DFT results

Calculations on tungsten-site sodium in hexagonal Al5W [P6322, #182] (site fraction 1/8) with PBEsol yield a density of states within about 0.4 eV of the Fermi energy of 0.257 states/eV per atom.
Calculations on MgCu2-type Al2Sc with LDA yield a density of states within about 0.4 eV of the Fermi energy of 0.562 states/eV per atom.
Calculations on hexagonal GaSrSi [P-6m2, #187] with r2SCAN+SOC yield a density of states within about 0.4 eV of the Fermi energy of 0.330 states/eV per atom.
With HSE06, we obtain for aluminum-site lead in rhombohedral AlGa4AsSb4 [R3m, #160] (site fraction 1/4) a density of states within about 0.4 eV of the Fermi energy of 0.085 states/eV per atom.
With SCAN, we obtain for yttrium-site zirconium (next to 12 Si) in hexagonal PtY2Si3 [P6/mmm, #191] (site fraction 1/8) a density of states within about 0.4 eV of the Fermi energy of 0.284 states/eV per atom.
Calculations on cubic Zn2AgPd [Fm-3m, #225] with HSE06 yield a density of states within about 0.4 eV of the Fermi energy of 0.262 states/eV per atom.
Calculations on a neutral Mn-on-Pd antisite in MnPdCu4 [F-43m] (24-atom cell) with r²SCAN yield a density of states within about 0.4 eV of the Fermi energy of 0.426 states/eV per atom, a near-EF spin polarization of -21.48 %, a total spin magnetic moment of the cell of 22.57 μB and a maximum local spin moment of 4.297 μB.
Calculations on nitrogen-site carbon (site 3 of 6) in trigonal NbTi2Zr3N6 [P3m1, #156] (dopant: C, 16.7%) with HSE06 yield a density of states within about 0.4 eV of the Fermi energy of 0.282 states/eV per atom.
With GAM, we obtain for a neutral Au-on-Y antisite in YAu6Al [C2/m] (32-atom cell) a density of states within about 0.4 eV of the Fermi energy of 0.322 states/eV per atom.
With HSE06, we obtain for a neutral Nb-on-W antisite in Nb2WCrC2 [P4mm] (24-atom cell) a density of states within about 0.4 eV of the Fermi energy of 0.381 states/eV per atom.
Calculations on a neutral vacant nickel site in tetragonal Ni2PtCo [P4/mmm, #123] (calculated in a cell of 32 atoms) with r2SCAN+rVV10 yield a density of states within about 0.4 eV of the Fermi energy of 0.895 states/eV per atom, a near-EF spin polarization of -70.42 %, a total spin magnetic moment of the cell of 32.2 μB and a maximum local spin moment of 2.215 μB.
Calculations on Ag2In [P-62m] with LDA (remark: doubtful: the k-mesh, or the interpolation on it, may be too coarse) yield a density of states within about 0.4 eV of the Fermi energy of 0.282 states/eV per atom.
Calculations on D022 TaPd3 [I4/mmm] with BEEF-vdW yield a density of states within about 0.4 eV of the Fermi energy of 0.397 states/eV per atom.
With LDA, we obtain for trigonal Ni2LaMgP2 [P-3m1, #164] a density of states within about 0.4 eV of the Fermi energy of 0.462 states/eV per atom.
With PBEsol, we obtain for In substituting for Ge in YTaGe [P4/nmm] (1 in 8) a density of states within about 0.4 eV of the Fermi energy of 0.768 states/eV per atom.
With SOGGA, we obtain for trigonal CuAg2Co [P3m1, #156] a density of states within about 0.4 eV of the Fermi energy of 0.618 states/eV per atom, a near-EF spin polarization of -50.94 % and a maximum local spin moment of 1.785 μB.